{"compound": "(010)-oriented S2SnSr surface", "space_group": "Cm", "system": "11.7 Å thick", "method": "TASK", "ionization potential [eV]": 3.86}
{"compound": "Al5NAs4", "space_group": "Cm", "system": "(010) surface, 7.7 Å film", "method": "HSE", "ionization potential [eV]": 5.80}
{"compound": "Ac2At2Sn", "system": "Ge replacing Sn (Ge_Sn) in a sheet, 1-in-7 replacement", "method": "GGA-PBEsol", "ionization potential [eV]": 4.38}
{"compound": "(11-20)-oriented wurtzite BiIn surface", "system": "9.5 Å thick", "method": "r²SCAN", "ionization potential [eV]": 4.51}
{"compound": "Br3Y", "space_group": "R-3", "system": "sheet, 2-layer slab", "method": "rVV10", "ionization potential [eV]": 7.50}
{"compound": "PtSSe", "space_group": "P-3m1", "system": "sheet, 3-layer slab", "method": "rev-vdW-DF2", "remark": "doubtful", "ionization potential [eV]": 4.98}
{"compound": "(100)-oriented AgCl6InRb surface", "space_group": "C2", "system": "13.8 Å thick", "method": "MS0", "ionization potential [eV]": 6.31}
{"compound": "(110)-oriented AsFrK2 surface", "space_group": "Fm-3m", "system": "8.8 Å thick", "method": "HISS", "ionization potential [eV]": 2.58}
{"compound": "CI2Y2", "space_group": "R-3m", "system": "sheet, 1 monolayer", "method": "rVV10", "ionization potential [eV]": 5.23}
{"compound": "MoSeTe", "system": "P replacing Te (P_Te) in a sheet, 1-in-12 replacement", "method": "r²SCAN", "remark": "doubtful", "ionization potential [eV]": 5.16}
{"compound": "(11-20)-oriented ordered Cd0.25Zn0.75S surface", "space_group": "R3m", "system": "7.7 Å thick", "method": "HISS", "ionization potential [eV]": 7.15}
{"compound": "KPZn", "system": "(11-20) film, thickness t ≈ 10 Å (ordered-cell indices), Na substitution at the outermost K sites", "method": "GGA-PBEsol", "ionization potential [eV]": 3.82}